Computed values

Zr2Ti2Au (Cmmm) by r2SCAN+SOC (remark: doubtful: it includes the strain energy of another functional's geometry) → ΔHf -0.2 eV per atom
SrWO4 (I41/amd) by r2SCAN → ΔHf -2.8 eV per atom [experimental value: SrWO4 (I41/a): formation enthalpy = -398.3 kcal/mol (298 K)]
LuZn2Ga (Cmcm) by r2SCAN → ΔHf -0.5 eV per atom
monoclinic CsAlS2 (C2/c) by SCAN → ΔHf -1.6 eV per atom
Ge3Si4C5 (P3m1) by OFR2 (remark: doubtful: it includes the strain energy of another functional's geometry) → ΔHf 0.6 eV per atom
monoclinic Fr3CuAg2P2 (C2/m) by HSE06 → ΔHf -0.3 eV per atom
VFePd4 (Cmmm) by r2SCAN (remark: doubtful) → ΔHf -0.3 eV per atom
orthorhombic Ta4Co3Ir3Al6 (Fmm2), ordered Fmm2 structure with 75% unlike-atom pairs by PET-OMat-S (machine-learned potential) → ΔHf -0.4 eV per atom
orthorhombic Ir6Zn3Al2Ga (Cmmm) by HSE06 → ΔHf -0.7 eV per atom
tetragonal Co4PdSi5 (P4/m) by SevenNet-l3i5 (machine-learned potential) → ΔHf -0.4 eV per atom
triclinic BaAgAuSiTe3Se (P1) by PBEsol → ΔHf -0.5 eV per atom
monoclinic In3Al2P3As2 (Cm) by r2SCAN → ΔHf -0.5 eV per atom
orthorhombic ScRhGa (Pnma) by HSE06 → ΔHf -1.0 eV per atom
triclinic Ba8Cu3Au3Zn2 (P1) by r2SCAN → ΔHf -0.3 eV per atom
Sc3Ti3FeBiSb (P-62m) by r2SCAN → ΔHf -0.5 eV per atom
Sc2ZrNiCu2Ga3 (Imm2) by SevenNet-0 (machine-learned potential) → ΔHf -0.6 eV per atom
Pb3SeO6 (R-3) by r2SCAN → ΔHf -1.0 eV per atom
orthorhombic V5Ge (Cmmm) by r2SCAN → ΔHf -0.2 eV per atom
CrS (P63/mmc) by vdW-DF-cx (remark: not the ground state) → ΔHf -0.6 eV per atom [experimental value: CrS (phase not stated): formation enthalpy = -155.7 kJ/mol (298 K)]
trigonal Pt2Pd3Si4 (P3m1) by PBEsol → ΔHf -0.4 eV per atom
monoclinic Ir3Ni3Cu (Cm) by PBEsol → ΔHf 0.1 eV per atom
HgMnSSe (Cm) by N12 (remark: doubtful: it includes the strain energy of another functional's geometry) → ΔHf -0.1 eV per atom
HfMoSe4 (Cm) by PET-OMat-S (machine-learned potential) (remark: doubtful: it includes the strain energy of another functional's geometry) → ΔHf -0.8 eV per atom
cubic FePtPdCu (F-43m) by MACE-MPA-0 (machine-learned potential) → ΔHf -0.1 eV per atom